Simulation summary

compound  symmetry  case  functional  electron work function [eV]
AlZrMg  P-62m  (10-10) surface, film thickness 20.4 Å  r2SCAN+rVV10  3.9
MoPAs  Cmc21  (010) surface, film thickness 5.7 Å  DFT-r2SCAN  4.9